First-principles data

Au₅AgZn₄(110) surface [P4/mmm, tetragonal], 8.6 Å slab by DFT (LDA) (remark: doubtful: it includes the strain energy of another functional's geometry) -> surface energy 1.61 J/m^2
Hf₆CoPd₂(010) surface [Amm2, orthorhombic], 20.6 Å slab by DFT (r2SCAN) -> surface energy 1.57 J/m^2
CoPd3Ni4 [I4/mmm], (100) surface, 7.4 Å film by DFT (r2SCAN) -> surface energy 2.02 J/m^2
Ga₃Al₃Sb₂PAs₃(010) surface [Cm, monoclinic], 12.3 Å slab by DFT (r2SCAN) -> surface energy 0.67 J/m^2
HfVGa(100) surface [P4/nmm, tetragonal], 9.2 Å slab by DFT-PBEsol -> surface energy 2.45 J/m^2
Mg₂Rh(010) surface [Cmcm, orthorhombic], 13.6 Å slab by DFT (r2SCAN) -> surface energy 1.28 J/m^2
NiAu₂Zn₃(101) surface [P4/mmm, tetragonal], 8.6 Å slab by OFR2 (remark: doubtful: it includes the strain energy of another functional's geometry) -> surface energy 1.23 J/m^2
CoPd₃(110) surface [P4/mmm, tetragonal], 7.6 Å slab by DFT (LDA) (remark: doubtful: it includes the strain energy of another functional's geometry) -> surface energy 2.26 J/m^2
Ti2CO [I41/amd], (110) surface, 9.0 Å film by hybrid DFT (HSE06) (remark: doubtful: it includes the strain energy of another functional's geometry) -> surface energy 2.78 J/m^2
Hf₆PtSe₂(101̄0) surface [P6̄2m, hexagonal], 6.4 Å slab by r2SCAN+SOC (remark: doubtful: it includes the strain energy of another functional's geometry) -> surface energy 1.27 J/m^2
TiIr₂Ga(100) surface [I4/mmm, tetragonal], 8.1 Å slab by hybrid DFT (HSE06) (remark: doubtful: it includes the strain energy of another functional's geometry) -> surface energy 2.81 J/m^2
Ti₅Ru₄Al(110) surface [P4/mmm, tetragonal], 4.3 Å slab by DFT (r2SCAN) -> surface energy 2.31 J/m^2
La₃Ir₃Ga₂(010) surface [Cmcm, orthorhombic], 11.8 Å slab by DFT (r2SCAN) -> surface energy 0.89 J/m^2
Rb2KOCl [Cmcm], (100) surface, 8.2 Å film by SevenNet-l3i5 (machine-learned potential) -> surface energy 0.24 J/m^2
CaY2As2 [P4/mbm], (100) surface, 7.8 Å film by DFT-PBEsol -> surface energy 1.42 J/m^2
NiCu₅(112̄0) surface [P3̄m1, trigonal], 6.3 Å slab by HSE12s (remark: doubtful: it includes the strain energy of another functional's geometry) -> surface energy 1.30 J/m^2